First-principles data

BaUSi2O8 in Cmcm, neutral interstitial hydrogen atom, 24 atoms per supercell
functional: r2SCAN
net spin moment of the cell: 1 μB

Sc3InO6 in R-3, lead replacing scandium (site 1 of 2), site fraction 1/12
functional: MS2
net spin moment of the cell: 1 μB
largest spin moment on one atom: 0.276 μB

wadsleyite (magnesium orthosilicate), indium replacing silicon, site fraction 1/4
functional: r²SCAN+D3(BJ)-ATM
net spin moment of the cell: 1 μB
largest spin moment on one atom: 0.589 μB

Ag3NO3Se in R3c, germanium replacing selenium, site fraction 1/4
functional: PBEsol
remark: doubtful
net spin moment of the cell: 0.194 μB
largest spin moment on one atom: 0.047 μB

Ca5MnSe6 in C2/m, neutral interstitial manganese, 36 atoms per supercell
functional: LDA
net spin moment of the cell: 18 μB
largest spin moment on one atom: 4.661 μB

ilmenite-type ZnGeO3 in R-3, W substituting for Zn, 1 in 8
functional: PBEsol
remark: doubtful: the moment doesn't fit the electron count, so bands are partly filled on this k-mesh
net spin moment of the cell: 2.963 μB
largest spin moment on one atom: 1.525 μB

cubic CaSiO3 perovskite in Pm-3m, Mo substituting for Si, 1 in 8
functional: SCAN+rVV10
net spin moment of the cell: 2 μB

NaMnSi2O6 in C2/c, neutral Mn vacancy, 40-atom cell
functional: PBEsol
net spin moment of the cell: 9 μB
largest spin moment on one atom: 2.479 μB